Crystal & System & Functional & Remark & Result \\
\hline
C11b WSi2 with Co substituted on Si sites at the (112)[1-10] symmetric tilt grain boundary & one solute per 0.82 nm² of GB, occupying the most loosely packed Si site & r²SCAN & not checked against measurements & solute binding energy relative to a substitutional site in bulk WSi2, negative if bound -0.37 eV \\
Mg substituting for Si at the coincidence interface of tetragonal WSi2(110) with Ti-terminated TiN(111) & one solute atom per 0.71 nm², matched at 4:9 surface cells, rotated by 0.2°, TiN strained by 1.2% and 0.4% & RPBE & not checked against measurements; an idealized interface, with no sites tried inside the TiN & minimum segregation energy over all sites, relative to a substitutional site in bulk WSi2 (negative if bound) 0.12 eV \\